Q: What does DFT (r2SCAN) give for TaNbPd (P4/nmm)?
A: The density of states within about 0.2 eV of the Fermi level is 0.733 states/eV per atom.

Q: What does r2SCAN+D3(BJ) give for a Sc(Mo) center (next to 5 Se and 1 Te) in NbMo3Se7Te (P1, No. 1) (1 in 6)?
A: The density of states within about 0.4 eV of the Fermi level is 0.557 states/eV per atom.

Q: What does hybrid DFT (HSE06) give for LaPd2Rh2Hg (Imm2)?
A: The density of states within about 0.4 eV of the Fermi level is 0.472 states/eV per atom.

Q: What does DFT (PBEsol) give for a Vac(Sr)^{0} center in Sr3SbBr3 (Pm-3m, No. 221) (28-atom cell, from the pure elements)?
A: The formation energy is 4.61 eV.